1. Cu₃NiZr₈ [P4/mmm, #123]: r²SCAN interband ε2 at 3 eV 13, interband ε2 at 5 eV 9.6
2. Fe₃MnNb₂ [P6₃/mmc, #194]: r²SCAN interband ε2 at 0.5 eV 104, interband ε2 at 0.75 eV 86, interband ε2 at 1 eV 62, interband ε2 at 1.25 eV 49, interband ε2 at 1.5 eV 39, interband ε2 at 2 eV 31
3. Au2SbSe [R-3m]: r²SCAN interband ε2 at 3 eV 12, interband ε2 at 5 eV 4.9
4. MoTaC [P3m1, #156]: r²SCAN interband ε2 at 0.5 eV 6.8, interband ε2 at 0.75 eV 15, interband ε2 at 1 eV 24, interband ε2 at 1.25 eV 29, interband ε2 at 1.5 eV 39, interband ε2 at 2 eV 22
5. Ir₂La₃Ge₄ [C2/m, #12]: r²SCAN interband ε2 at 3 eV 13, interband ε2 at 5 eV 9.5
6. AuHf₂Si₂ [P4/mbm, #127]: r²SCAN interband ε2 at 0.5 eV 33, interband ε2 at 0.75 eV 24, interband ε2 at 1 eV 21, interband ε2 at 1.25 eV 19, interband ε2 at 1.5 eV 22, interband ε2 at 2 eV 22
7. In₄Ca₅Ge [P4/mmm, #123]: r²SCAN interband ε2 at 0.5 eV 43, interband ε2 at 0.75 eV 25, interband ε2 at 1 eV 18, interband ε2 at 1.25 eV 16, interband ε2 at 1.5 eV 17, interband ε2 at 2 eV 9.3
8. Ta₃Se₄ [P6₃/m, #176]: r²SCAN interband ε2 at 0.5 eV 6.7, interband ε2 at 0.75 eV 4.5, interband ε2 at 1 eV 4.0, interband ε2 at 1.25 eV 5.7, interband ε2 at 1.5 eV 7.6, interband ε2 at 2 eV 13
9. ZnAuCaGe₂ [I-4m2, #119]: r²SCAN interband ε2 at 3 eV 22, interband ε2 at 5 eV 6.3
10. antiperovskite TlY₃C: r²SCAN interband ε2 at 3 eV 16, interband ε2 at 5 eV 7.4
11. RhLaGeSi₂ [I4mm, #107]: r²SCAN interband ε2 at 0.5 eV 34, interband ε2 at 0.75 eV 36, interband ε2 at 1 eV 34, interband ε2 at 1.25 eV 29, interband ε2 at 1.5 eV 32, interband ε2 at 2 eV 20
12. Al₃Ni₂Ca [P6/mmm, #191]: r²SCAN interband ε2 at 3 eV 10, interband ε2 at 5 eV 6.6
13. Cd₂BaLi₂Ge₂ [R-3m, #166]: r²SCAN interband ε2 at 0.5 eV 7.8, interband ε2 at 0.75 eV 11, interband ε2 at 1 eV 12, interband ε2 at 1.25 eV 12, interband ε2 at 1.5 eV 14, interband ε2 at 2 eV 16
14. Ga₃Ni₄Ti [P4/mmm, #123]: r²SCAN interband ε2 at 0.5 eV 42, interband ε2 at 0.75 eV 30, interband ε2 at 1 eV 19, interband ε2 at 1.25 eV 19, interband ε2 at 1.5 eV 14, interband ε2 at 2 eV 19
15. Ag₂LaSr [Fm-3m, #225]: r²SCAN interband ε2 at 3 eV 6.0, interband ε2 at 5 eV 6.4
16. Mg4In5Al [P4/mmm]: r²SCAN interband ε2 at 3 eV 6.0, interband ε2 at 5 eV 1.1
17. D019 Ti3In [P63/mmc]: r²SCAN interband ε2 at 0.5 eV 87, interband ε2 at 0.75 eV 63, interband ε2 at 1 eV 50, interband ε2 at 1.25 eV 29, interband ε2 at 1.5 eV 18, interband ε2 at 2 eV 20
18. RhLa₂Te [P2₁/m, #11]: r2SCAN+rVV10 interband ε2 at 3 eV 14, interband ε2 at 5 eV 10
19. Zn₄RhNi₃ [Pmmm, #47]: r²SCAN interband ε2 at 3 eV 8.0, interband ε2 at 5 eV 9.1
20. Ga₂Co₅Ti [I4/mmm, #139]: r²SCAN interband ε2 at 3 eV 22, interband ε2 at 5 eV 8.2
21. PdSc₂B₆ [Pbam, #55]: r²SCAN interband ε2 at 0.5 eV 72, interband ε2 at 0.75 eV 46, interband ε2 at 1 eV 27, interband ε2 at 1.25 eV 19, interband ε2 at 1.5 eV 15, interband ε2 at 2 eV 16
22. Pt₄PdCa₅ [P4/mmm, #123]: r²SCAN interband ε2 at 3 eV 4.8, interband ε2 at 5 eV 3.8
23. ordered Sn₃PTe₀.₅Se₁.₅ [C2/m, #12]: r2SCAN+rVV10 interband ε2 at 0.5 eV 20, interband ε2 at 0.75 eV 4.4, interband ε2 at 1 eV 1.8, interband ε2 at 1.25 eV 6.5, interband ε2 at 1.5 eV 26, interband ε2 at 2 eV 57
24. ScAgAu2 [Pmmn]: r²SCAN interband ε2 at 0.5 eV 85, interband ε2 at 0.75 eV 45, interband ε2 at 1 eV 28, interband ε2 at 1.25 eV 20, interband ε2 at 1.5 eV 15, interband ε2 at 2 eV 11
25. Cu₅Pt₂La₄ [P2/m, #10]: r²SCAN interband ε2 at 3 eV 12, interband ε2 at 5 eV 6.3
26. PtPd₃Mg₂ [Cmmm, #65]: r²SCAN interband ε2 at 3 eV 10, interband ε2 at 5 eV 5.4
27. AlYLa₆ [P4/mmm, #123]: r²SCAN interband ε2 at 3 eV 8.3, interband ε2 at 5 eV 4.2
28. Zr₄C₃N [R-3m, #166]: r²SCAN interband ε2 at 3 eV 11, interband ε2 at 5 eV 11
29. SrZnSi [C2/m]: r²SCAN interband ε2 at 3 eV 20, interband ε2 at 5 eV 5.6
30. La2AgO2 [I4/mmm]: r²SCAN interband ε2 at 0.5 eV 9.1, interband ε2 at 0.75 eV 3.9, interband ε2 at 1 eV 2.4, interband ε2 at 1.25 eV 1.8, interband ε2 at 1.5 eV 1.1, interband ε2 at 2 eV 3.9
31. Rh₃Ca₂Si [R-3m, #166]: r²SCAN interband ε2 at 3 eV 9.1, interband ε2 at 5 eV 6.9
32. HfZrBiSb [P-3m1]: r2SCAN+rVV10 interband ε2 at 0.5 eV 47, interband ε2 at 0.75 eV 39, interband ε2 at 1 eV 33, interband ε2 at 1.25 eV 25, interband ε2 at 1.5 eV 24, interband ε2 at 2 eV 15